When TaNbSeSTe2 (P3m1) (1 + 1 superlattice) is calculated with r2SCAN+D3(BJ) (remark: doubtful: the average over energy may be far from the value at the Fermi level itself, and can even change the other way), the electronic density of states near the Fermi level (within about 0.4 eV) is 0.693 states/eV per atom.